Simulation summary

According to r²SCAN + SOC, hole transport in trigonal Ba2CaS3 (space group P-3m1) has a S (600 K, doping 1e+18 cm⁻³) of 676 μV/K, a S (600 K, doping 1e+19 cm⁻³) of 479 μV/K, a S (600 K, doping 1e+20 cm⁻³) of 292 μV/K and a S (600 K, doping 1e+21 cm⁻³) of 141 μV/K.
At the r²SCAN + SOC level, hole transport in orthorhombic Ba3SeS2 (space group Immm) shows a S (600 K, doping 1e+18 cm⁻³) of 723 μV/K, a S (600 K, doping 1e+19 cm⁻³) of 525 μV/K, a S (600 K, doping 1e+20 cm⁻³) of 331 μV/K and a S (600 K, doping 1e+21 cm⁻³) of 154 μV/K.
At the HSE06 + SOC level, electrons in Mg3PN (space group P4/mbm) shows a S (600 K, doping 1e+18 cm⁻³) of -525 μV/K, a S (600 K, doping 1e+19 cm⁻³) of -330 μV/K, a S (600 K, doping 1e+20 cm⁻³) of -157 μV/K and a S (600 K, doping 1e+21 cm⁻³) of -61 μV/K.
According to r²SCAN + SOC, conduction-band electrons in monoclinic SrZrSiO5 (space group C2/c) has a S (600 K, doping 1e+18 cm⁻³) of -653 μV/K, a S (600 K, doping 1e+19 cm⁻³) of -455 μV/K, a S (600 K, doping 1e+20 cm⁻³) of -265 μV/K and a S (600 K, doping 1e+21 cm⁻³) of -113 μV/K.
At the HSE06 + SOC level, conduction-band electrons in orthorhombic Cs2LiAsO4 (space group Cmc2_1) shows a S (600 K, doping 1e+18 cm⁻³) of -472 μV/K, a S (600 K, doping 1e+19 cm⁻³) of -278 μV/K and a S (600 K, doping 1e+20 cm⁻³) of -110 μV/K.
At the r²SCAN + SOC level, conduction-band electrons in monoclinic SrBiO2(NO3) (space group Cm) shows a S (600 K, doping 1e+18 cm⁻³) of -724 μV/K, a S (600 K, doping 1e+19 cm⁻³) of -526 μV/K, a S (600 K, doping 1e+20 cm⁻³) of -329 μV/K and a S (600 K, doping 1e+21 cm⁻³) of -141 μV/K.
At the r²SCAN + SOC level, conduction-band electrons in monoclinic CaGaTaO5 (space group C2/c) shows a S (600 K, doping 1e+18 cm⁻³) of -608 μV/K, a S (600 K, doping 1e+19 cm⁻³) of -411 μV/K, a S (600 K, doping 1e+20 cm⁻³) of -229 μV/K and a S (600 K, doping 1e+21 cm⁻³) of -116 μV/K.
According to r²SCAN + SOC, conduction-band electrons in monoclinic lithium ethanethiolate (C2H5LiS) (space group P2_1/c) has a S (600 K, doping 1e+18 cm⁻³) of -582 μV/K, a S (600 K, doping 1e+19 cm⁻³) of -384 μV/K, a S (600 K, doping 1e+20 cm⁻³) of -197 μV/K and a S (600 K, doping 1e+21 cm⁻³) of -58 μV/K.